{"formula": "non-crystalline Si₃N₄ with 4.3 surface NH₂ and 4.3 surface NH per square nanometer", "case": "reaction N-H* + Ru(EtCp)(dmpd) → N-Ru(EtCp)* + Hdmpd (Ru(EtCp)(dmpd) = (2,4-dimethylpentadienyl)(ethylcyclopentadienyl)ruthenium), supercell area 1.16 nm², p_gas = 10 Pa", "xc": "transition-state theory on ωB97M-V//r2SCAN+rVV10", "remark": "r2SCAN+rVV10 missed its lab check on sticking probabilities; crowded by its periodic images; its edge-sharing tetrahedra may be unusually reactive; one patch of a glass that a learned potential made; the product can fall back, so it assumes a further step that takes 1 s; the saddle may be that of another motion; the slab has a lower form", "log10 of the net rate per site in s⁻¹, ignoring competing reactions (150 °C)": -12.7, "log10 of the net rate per site in s⁻¹, ignoring competing reactions (250 °C)": -9.5, "log10 of the net rate per site in s⁻¹, ignoring competing reactions (350 °C)": -7.2, "log10 of the net rate per site in s⁻¹, ignoring competing reactions (450 °C)": -5.6}
{"formula": "OH-terminated amorphous SiO₂ (4.1 OH nm⁻²)", "case": "reaction O-H* + IiPr → O* and (IiPr·H)* (IiPr = 1,3-diisopropylimidazol-2-ylidene), supercell area 1.45 nm², p_gas = 10 Pa", "xc": "transition-state theory on rev-vdW-DF2//r2SCAN+rVV10", "remark": "this method missed its lab check on sticking probabilities; no saddle was found; one patch of a glass that a learned potential made; the product can fall back, so it assumes a further step that takes 1 s; the reference surface relaxed to a lower form; the slab has a lower form", "log10 of the net rate per site in s⁻¹, ignoring competing reactions (150 °C)": 4.3, "log10 of the net rate per site in s⁻¹, ignoring competing reactions (250 °C)": 4.3, "log10 of the net rate per site in s⁻¹, ignoring competing reactions (350 °C)": 3.3, "log10 of the net rate per site in s⁻¹, ignoring competing reactions (450 °C)": 0.8}
{"formula": "bare tungsten(110)", "case": "reaction AlEt3 → AlEt2* + Et* (AlEt3 = triethylaluminium), supercell area 1.13 nm², p_gas = 10 Pa", "xc": "transition-state theory on optB88-vdW//r2SCAN+rVV10", "remark": "r2SCAN+rVV10 missed its lab check on sticking probabilities; a lower path may exist; a lower, reacted state exists; the saddle may be that of another motion", "log10 of the net rate per site in s⁻¹, ignoring competing reactions (150 °C)": 4.4, "log10 of the net rate per site in s⁻¹, ignoring competing reactions (250 °C)": 4.3, "log10 of the net rate per site in s⁻¹, ignoring competing reactions (350 °C)": 4.0, "log10 of the net rate per site in s⁻¹, ignoring competing reactions (450 °C)": 2.9}
{"formula": "bare molybdenum(110)", "case": "reaction Ru(PhEt)(Et-chd) → C16H21Ru* + H* (by C-H scission; Ru(PhEt)(Et-chd) = (1-ethyl-1,4-cyclohexadiene)(ethylbenzene)ruthenium), supercell area 1.12 nm², p_gas = 10 Pa", "xc": "transition-state theory on rev-vdW-DF2//r2SCAN+rVV10", "remark": "this method missed its lab check on sticking probabilities; assumes that the H is carried off; crowded by its periodic images; the adsorbed molecule has a nearly broken bond", "log10 of the net rate per site in s⁻¹, ignoring competing reactions (150 °C)": 4.2, "log10 of the net rate per site in s⁻¹, ignoring competing reactions (250 °C)": 4.1, "log10 of the net rate per site in s⁻¹, ignoring competing reactions (350 °C)": 4.1, "log10 of the net rate per site in s⁻¹, ignoring competing reactions (450 °C)": 4.0}